{"compound": "beta-trisilicon tetranitride", "space_group": "#176", "system": "interstitial Ti, charge 0, spin 1, about Ci symmetry, nucleus: Si with 4 N at 1.73 to 1.74 Å, 3.47 Å from the atom with the most spin, mean of 2 alike, the higher in isotropic coupling's size of 2 such", "method": "HSE06", "remark": "this charge is never the stable one; the isotropic part lacks core polarization", "²⁹Si principal hyperfine coupling constant (smallest in magnitude) [MHz]": -11.5, "intermediate-magnitude principal value of the ²⁹Si hyperfine tensor [MHz]": -12.2, "silicon-29 hyperfine interaction along the principal axis of strongest coupling [MHz]": -13.2}
{"compound": "elemental silicon (Si)", "system": "Tl substitutional, charge 0, spin 1/2, about C3v symmetry, nucleus: Si with 4 Si at 2.35 to 2.36 Å, 7.89 Å from the atom with the most spin, mean of 3 alike", "method": "HSE06", "remark": "probably depends on the cell's size; the isotropic part lacks core polarization", "²⁹Si principal hyperfine coupling constant (smallest in magnitude) [MHz]": -0.30, "intermediate-magnitude principal value of the ²⁹Si hyperfine tensor [MHz]": -0.53, "silicon-29 hyperfine interaction along the principal axis of strongest coupling [MHz]": -5.38}
{"compound": "α-quartz silicon(IV) oxide", "system": "P–P defect pair (P_Si–P_Si), charge +1, spin 1/2, about C1 symmetry, nucleus: Si with 4 O at 1.60 to 1.64 Å, 3.01 Å from the atom with the most spin", "method": "HSE06", "remark": "this charge is never the stable one; the isotropic part lacks core polarization", "²⁹Si principal hyperfine coupling constant (smallest in magnitude) [MHz]": 0.98, "intermediate-magnitude principal value of the ²⁹Si hyperfine tensor [MHz]": 3.15, "silicon-29 hyperfine interaction along the principal axis of strongest coupling [MHz]": 3.77}
{"compound": "4H-SiC", "space_group": "P63mc", "system": "B on C's site next to interstitial H, 4H polytype, charge -1, spin 1/2, on the quasi-cubic site of C, about Cs symmetry, nucleus: Si with 1 H at 1.70 Å, 3 C at 1.87 to 1.89 Å and 1 B at 1.99 Å, 1.7 Å from the atom with the most spin", "method": "HSE06", "remark": "this charge is never the stable one; rough, as it's sensitive to the k-mesh; the isotropic part lacks core polarization", "²⁹Si principal hyperfine coupling constant (smallest in magnitude) [MHz]": -124, "intermediate-magnitude principal value of the ²⁹Si hyperfine tensor [MHz]": -127, "silicon-29 hyperfine interaction along the principal axis of strongest coupling [MHz]": -137}